DFT results

Calculations on NZr (space group P6$_3$/mmc, No. 194) with DFT-PBEsol yield a unit-cell edge length a of 3.170 Å, a lattice parameter c of 5.642 Å, a calculated density of 7.117 g/cc, an avg. NN distance r$_{NN}$ of 2.311 Å and a smallest interatomic separation of 2.311 Å. In the lab, NZr (Fm-3m) shows a density of 7290 kg/m³, or 7.29 g/cm³ (theoretical, fully dense).